Simulation summary

AgO2 (Cmcm)
functional: r²SCAN+rVV10
ΔH_f: 0.3 eV per atom